{"compound": "Cr3AgO8", "space_group": "C2/m", "method": "TASK", "magnetic moment per atom [μ_B/atom]": 0.25}
{"compound": "Pb4Sn3S6Se", "space_group": "Cm", "system": "[010] axis strained by +2%, remaining dimensions unchanged", "method": "PBEsol", "energy relative to the unstrained structure [meV atom⁻¹]": 2.711, "σ_uniaxial (tensile > 0) [GPa]": 1.883}
{"compound": "CaHfPb2O6", "space_group": "F-43m", "method": "mBJ", "conduction-band effective mass [m₀]": 0.40}
{"compound": "ordered GaTe0.5S0.5", "space_group": "P4/mmm", "method": "PET-OMat-S (machine-learned potential)", "volume [Å3/atom]": 22.6}
{"compound": "In2SeS", "space_group": "R3m", "method": "r²SCAN+rVV10", "volume [Å3/atom]": 27.9}
{"compound": "CuIn2SbSe2", "space_group": "I-4m2", "system": "on the lattice of CuIn2AsSe2", "method": "PBEsol0", "theoretical Eg (direct) [eV]": 1.032}
{"compound": "V8O15", "space_group": "P-1", "system": "+1.5% uniaxial strain along [010]", "method": "HSE06", "remark": "doubtful", "theoretical electronic band gap [eV]": 0.86}
{"compound": "ordered Mg0.4Zn0.6S0.2Te0.8", "space_group": "R3m", "method": "optPBE-vdW", "theoretical Eg (direct) [eV]": 0.680}
{"compound": "C8O4Te2", "space_group": "Pnnm", "method": "PBEsol", "conduction-band effective mass [m₀]": 1.51}
{"compound": "Mg3HfTi2Cu6", "space_group": "Cmmm", "method": "HSE06", "theoretical electronic band gap [eV]": 0.00}
{"compound": "BeTl2SnTe4", "space_group": "Fmm2", "method": "HSE06", "theoretical electronic band gap [eV]": 0.30}
{"compound": "double perovskite LiLa2NbO6", "system": "[001] axis strained by +1%, remaining dimensions unchanged", "method": "r2SCAN", "energy relative to the unstrained structure [meV atom⁻¹]": 0.634, "σ_uniaxial (tensile > 0) [GPa]": 1.907}
{"compound": "KH2PO3Te", "space_group": "Cm", "method": "MACE-MPA-0 (machine-learned potential)", "volume [Å3/atom]": 18.4}
{"compound": "Mo3C2", "space_group": "P4/mbm", "method": "mBEEF", "volume [Å3/atom]": 10.8}
{"compound": "ordered Mo0.25W0.75Te2", "space_group": "Cm", "method": "HSE06+D3(BJ)", "remark": "doubtful: it includes the strain energy of another functional's geometry", "ΔE relative to the Pm configuration [meV atom⁻¹]": -0.146}
{"compound": "Ti2CrGa2", "space_group": "P4/mbm", "method": "PBEsol+SOC", "magnetic moment per atom [μ_B/atom]": 0.29}
{"compound": "potarite (PdHg)", "space_group": "P4/mmm", "system": "+1.5% shear strain between [100] and [001]", "method": "rSCAN", "density of states within about 0.2 eV of the Fermi energy [states/eV per atom]": 0.262, "mean Fermi speed [10⁵ m/s]": 10.20}
{"compound": "HfBi2Sb", "space_group": "Cmc21", "method": "MACE-MPA-0 (machine-learned potential)", "E_form [eV/atom]": -0.16}
{"compound": "RbK4LiAs2", "space_group": "R-3m", "method": "PBEsol", "E_form [eV/atom]": -0.37}
{"compound": "Heusler ZrCo2Al", "method": "PBEsol", "density of states within about 0.4 eV of the Fermi energy [states/eV per atom]": 0.593, "spin polarization P close to the Fermi level [%]": 31.69, "largest on-site spin moment [μ_B]": 0.567}
{"compound": "Hf2Ta3Bi4", "space_group": "Cm", "method": "PET-MAD-S 1.6 (machine-learned potential)", "volume [Å3/atom]": 23.8}
{"compound": "γ-ZrH", "system": "ε_biax = +1.6% in the (001) plane", "method": "PBEsol", "density of states within about 0.2 eV of the Fermi energy [states/eV per atom]": 0.532, "energy relative to the unstrained structure [meV atom⁻¹]": 2.222, "mean biaxial stress (tension positive) [GPa]": 2.171}
{"compound": "HfNi7", "space_group": "P-6m2", "system": "under +1.2% shear between [1-100] and [0001]", "method": "vdW-DF2", "magnetic moment per atom [μ_B/atom]": 0.09}
{"compound": "RbAgSiCl6", "space_group": "P312", "system": "under 1 GPa", "method": "HSE06", "theoretical electronic band gap [eV]": 4.30}